DFT results

Calculations on a tantalum dopant on a plutonium site ($\mathrm{Ta_{Pu}}$) in orthorhombic PuOsB$_2$ (#62) (substitution level 1/8) with rVV10 (remark: doubtful: it includes the strain energy of another functional's geometry) yield a ΔE$_{sub}$ of 0.6 eV.

With GFN1-xTB (tight binding), we obtain for orthorhombic ReMo$_{3}$S$_{4}$Se$_{4}$ (Pmm2, no. 25) (remark: doubtful: it relaxed to a cell whose proportions differ from the given one's by over 8%) an electronic DOS in a window of about ±0.4 eV centered on the Fermi energy of 0.252 states/eV per atom.

Calculations on rhombohedral VMn$_3$Se$_6$ (#146) with HSE (remark: not the ground state) yield a largest local magnetic moment (spin contribution) of 4.044 Bohr magnetons.

With rMS-RPBEl, we obtain for a (10-10) slab of BaSr (thickness ~11 Å, Eu replacing the outermost Ba atoms) a magnetic moment of 1.4 μ_B/atom.

With GGA-PBEsol, we obtain for tetragonal Cu$_{3}$SmBa$_{2}$O$_{6}$ (P4/mmm, no. 123) an electronic DOS in a window of about ±0.4 eV centered on the Fermi energy of 0.768 states/eV per atom, a spin polarisation near the Fermi level of 55.06 % and a largest local magnetic moment (spin contribution) of 4.969 Bohr magnetons.

With r²SCAN, we obtain for neutral lithium on the manganese site ($\mathrm{Li_{Mn}}$) in monoclinic Li$_2$ScMnS$_4$ (#10) (32 atoms/cell) an electronic DOS in a window of about ±0.4 eV centered on the Fermi energy of 0.080 states/eV per atom, a spin polarisation near the Fermi level of 73.43 %, a total spin magnetic moment of the cell of 10 Bohr magnetons and a largest local magnetic moment (spin contribution) of 3.825 Bohr magnetons.

With r²SCAN, we obtain for hexagonal Ir(0001) surface (#194) (film thickness 11.1 Å) a ⟨d$_{NN}$⟩ of 2.698 angstrom, a slab thickness between the outermost nuclei of 8.799 angstrom and a minimum nearest-neighbour distance of 2.694 angstrom.

Calculations on neutral ruthenium on the silver site ($\mathrm{Ru_{Ag}}$) in rhombohedral Ru$_2$CoAgAl$_4$ (#166) (relative to the pure elements, supercell of 32 atoms) with r²SCAN-L (remark: doubtful: it includes the strain energy of another functional's geometry) yield an E$_f$ of -2.5 eV.

Calculations on Ag substituting for Cu in TbCu4In (F-43m) (1 in 16) with HSE yield an electronic DOS in a window of about ±0.4 eV centered on the Fermi energy of 0.132 states/eV per atom, a spin polarisation near the Fermi level of -7.02 %, a total spin magnetic moment of the cell of 24.07 Bohr magnetons and a largest local magnetic moment (spin contribution) of 6.046 Bohr magnetons.

Calculations on a germanium dopant on an indium site ($\mathrm{Ge_{In}}$) in orthorhombic Pt$_8$In$_2$P (#65) (substitution level 1/6) with vdW-DF2 (remark: doubtful: it includes the strain energy of another functional's geometry) yield a ΔE$_{sub}$ of 0.7 eV.

Calculations on a neutral In vacancy (next to 3 As and 1 P) in In2Ga2PAs3 (Pm) (32-atom cell) with HSE (remark: doubtful) yield a total spin magnetic moment of the cell of 0.249 Bohr magnetons and a largest local magnetic moment (spin contribution) of 0.029 Bohr magnetons.

With PET-MAD-S 1.6 (machine-learned potential), we obtain for monoclinic In$_5$S$_7$(110) surface (#12) (film thickness 3.6 Å) a surface formation energy of 0.4 J/m².